First-principles data

Task: estimate the HSE06 result for one N atom replacing one O atom in amorphous In-Ga-Zn oxide (In:Ga:Zn atomic ratio 1:3:2) (n-type limit (EF at the CBM), chemical potentials set by ½N2 and ½O2, original first shell of the O site: Ga at 1.89 Å, Zn at 1.99, 1.99 and 2.00 Å) (remark: a learned potential made the glass; not checked against measurements, and a related check on crystals missed; one site in one model).
Answer: E_form, charge state +1 5.73 eV and E_form, charge state -1 3.87 eV

Q: What does r2SCAN give for an O vacancy in amorphous In-Ga-Zn oxide (In:Ga:Zn = 3:1:1) (mean over sites, Fermi level at the conduction band minimum, against ½O2) (remark: a learned potential made the glass; not checked against measurements; some of its traps are shallow in r2SCAN, and may ionise in a larger cell)?
A: The E_form, charge state 0 is 3.53 eV.

Q: What does HSE06 (relaxed in HSE06) give for oxygen interstitial (O_i) in a-In-Ga-Zn-O with In:Ga:Zn = 2:1:3 (at a site where it rests at charge 0 as a peroxide ion, with O bonded to Zn at 2.14 Å, In at 2.27 Å, In at 2.34 Å, and O bonded to Zn at 2.06 Å, Zn at 2.07 Å, Ga at 2.23 Å, Fermi level at the conduction band minimum, against ½O2) (remark: a learned potential made the glass; not checked against measurements, and a related check on crystals missed; one site in one model)?
A: The E_form, charge state 0 is 0.03 eV and the E_form, charge state -1 is 0.35 eV.

Task: estimate the r2SCAN result for oxygen interstitial (O_i) in a-In-Ga-Zn-O with In:Ga:Zn = 1:2:1 (at a site where it rests at charge 0 as a peroxide ion, with O bonded to Ga at 1.91 Å, Ga at 2.11 Å, and O bonded to Ga at 1.95 Å, Zn at 2.03 Å, Fermi level at the conduction band minimum, against ½O2) (remark: a learned potential made the glass; not checked against measurements, and a related check on crystals missed; a single hole may be bound too weakly; one site in one model; includes a lasting rearrangement of the glass).
Answer: E_form, charge state -1 0.13 eV

Task: estimate the r2SCAN result for V_O near the interfaces of a HfO2/SiO2 bilayer on Si(001) (2.7 Å into the amorphous HfO2 from interface 2, the first interface of SiO2 with HfO2, at a site bonded to 3 Hf, Fermi level at the VBM of Si, against O2 molecules) (remark: one site in one model; a lower structure may be missing; not checked against measurements).
Answer: E_form(q = +2) 5.96 eV

Task: estimate the HISS result for one F atom replacing one O atom in amorphous In-Ga-Zn oxide (In:Ga:Zn atomic ratio 3:1:2) (Fermi level at Ec, reference states 1/2 F2 and 1/2 O2, first shell of the O site before defect formation: Ga 1.88 Å, Zn 2.01 Å, In 2.10 Å, In 2.16 Å) (remark: a learned potential made the glass; not checked against measurements; one site in one model; may include the glass's own relaxation).
Answer: E_form, charge state +1 -0.48 eV

Task: estimate the HSE06 result for interstitial H near the interface of monoclinic HfO2(001) on amorphous SiO2 (0.5 Å into the amorphous SiO2 from interface 1, bonded to 1 O at charge +1, bonded to 2 Hf at charge -1, Fermi level at the VBM of monoclinic HfO2, against H2 molecules) (remark: one site in one model; not checked against measurements).
Answer: E_form(q = +1) -3.78 eV

Task: estimate the r²SCAN+rVV10//rev-vdW-DF2 result for ring-C5 adsorbed on Ir(211) (ring-C5: a ring of bare carbon atoms) (remark: the same calculation in rev-vdW-DF2 missed its lab check).
Answer: ΔEf [CH4(g)/H2(g) reference] 9.76 eV

Task: estimate the RPBE//rev-vdW-DF2 result for HCO on Si-terminated C54-TiSi2(111) (remark: the same calculation in rev-vdW-DF2 missed its lab check; some starts fell apart, so it may be short-lived).
Answer: reaction energy to form it from the gases CH4, H2O and H2 2.03 eV

Task: estimate the HISS result for O_i near the a-Al2O3/a-InGaZnO4 interface (0.8 Å into the amorphous InGaZnO4 from interface 1, bonded to 1 O at charge +2, bonded to 1 Al + 1 Ga + 1 Zn at charge -2, Fermi level at the VBM of amorphous InGaZnO4, against O2 molecules) (remark: one site in one model; includes a wider rearrangement of the stack; the defect moves or rebonds away from this site; not converged with the cell's size; not checked against measurements).
Answer: E_form(q = -1) 3.57 eV and E_form(q = -2) 4.56 eV

Q: What does rev-vdW-DF2 give for MoF adsorbed on Mo(321) precovered with 5.4 F per nm² (1.11 nm² cell) (remark: this method missed its lab check on clean surfaces; the layer rearranges into a higher form than its reference, and a lower one may exist)?
A: The formation energy with Mo(s), HF(g) and H2(g) as reference states is -0.49 eV and the ΔΔE_ads vs. clean surface (positive = weaker binding) is 0.69 eV.

Task: estimate the optB88-vdW//rev-vdW-DF2 result for atomic Ni adsorbed on Al/Ni-terminated NiAl(110) precovered with 7.5 AlCl per nm² (surface cell area 0.94 nm²) (remark: the same calculation in rev-vdW-DF2 missed its lab check on clean surfaces).
Answer: formation energy referenced to solid Ni -0.56 eV and ΔΔE_ads vs. clean surface (positive = weaker binding) -1.48 eV

Q: What does rev-vdW-DF2 give for atomic Zr adsorbed on Si-terminated ZrSi2(021) (axes c < a < b) (remark: this method missed its lab check)?
A: The formation energy referenced to solid Zr is -0.42 eV.

Q: What does r²SCAN+rVV10//rev-vdW-DF2 give for atomic O on CH2CHCH2-precovered Rh(111) (3.0 CH2CHCH2/nm²) (surface cell area 1.01 nm²) (remark: the same calculation in rev-vdW-DF2 missed its lab check on clean surfaces; the slab's lower magnetic state isn't used)?
A: The ΔEf [H2O(g)/H2(g) reference] is 0.17 eV and the ΔΔE_ads vs. clean surface (positive = weaker binding) is 0.00 eV.

Task: estimate the rev-vdW-DF2 result for Co(CO)3 adsorbed on Si-terminated CoSi2(111) with 16.1 × 10¹⁴ atoms/cm² of predeposited Si (surface cell area 1.12 nm²) (remark: this method missed its lab check on clean surfaces).
Answer: formation energy relative to Co(s), CH4(g), H2O(g) and H2(g) 5.12 eV

Task: estimate the r²SCAN+rVV10//rev-vdW-DF2 result for CH3CH(CH3)NC(CH3)NC(CH)CH3 adsorbed on Co/Si-terminated CoSi(100) (remark: the same calculation in rev-vdW-DF2 missed its lab check; the slab's lower magnetic state isn't used).
Answer: reaction energy to form it from the gases CH4, NH3 and H2 7.19 eV

Task: estimate the rev-vdW-DF2 result for dmap adsorbed on Ni/Si-terminated NiSi(010) (axes b < a < c) (dmap: 1-dimethylamino-2-propoxide) (remark: this method missed its lab check).
Answer: formation energy with CH4(g), H2O(g), NH3(g) and H2(g) as reference species 2.33 eV

Task: estimate the DD-PBE0 result for F on O's site in amorphous InGaZnO4 of low density (5.24 g/cm³) (at an O site originally bonded to Ga at 1.80 Å, Ga at 1.87 Å, Zn at 1.95 Å, Fermi level at the conduction band minimum, against ½F2 and ½O2) (remark: a learned potential made the glass; not checked against measurements; one site in one model; the ion has left its site, so it's more like an interstitial near a neutral vacancy).
Answer: E_form, charge state -1 -0.09 eV

Task: estimate the RPBE//rev-vdW-DF2 result for the CH/TiSi(210) adsorption system (Si-terminated surface, crystal axes chosen so that b < c < a) (remark: the same calculation in rev-vdW-DF2 missed its lab check).
Answer: ΔEf [CH4(g)/H2(g) reference] 1.60 eV

Task: estimate the HSE06 result for interstitial O in amorphous In-Zn oxide (In:Zn = 1:3) (at a site where it rests at charge 0 as a peroxide ion, with O bonded to Zn at 1.98 Å, In at 2.13 Å, and O bonded to Zn at 1.95 Å, Zn at 2.16 Å, Zn at 2.19 Å, Fermi level at the conduction band minimum, against ½O2) (remark: a learned potential made the glass; not checked against measurements, and a related check on crystals missed; a single hole may be bound too weakly; one site in one model).
Answer: E_form, charge state -1 0.31 eV

Task: estimate the rev-vdW-DF2 result for SiI2OCH3(ads) on TaSi2(10-12) with Si termination (remark: this method missed its lab check).
Answer: E_form relative to CH4, H2O, SiH4, HI and H2 gases -2.61 eV

Task: estimate the r2SCAN result for an O vacancy near the interface of SiO2 on GaN(1-100) (4.3 Å into the amorphous SiO2 from interface 2, at a site bonded to 2 Si, Fermi level at the VBM of GaN, against O2 molecules) (remark: one site in one model; not converged with the cell's size; not checked against measurements).
Answer: E_form(q = +2) 1.86 eV

Task: estimate the r²SCAN+rVV10//rev-vdW-DF2 result for IrAl(110) slab, Al/Ir-terminated, with adsorbed atomic P (remark: the same calculation in rev-vdW-DF2 missed its lab check).
Answer: ΔEf [PH3(g)/H2(g) reference] -1.45 eV

Task: estimate the RPBE//rev-vdW-DF2 result for CH3CC adsorbed on Co(0001) (remark: the same calculation in rev-vdW-DF2 missed its lab check).
Answer: ΔEf [CH4(g)/H2(g) reference] 3.89 eV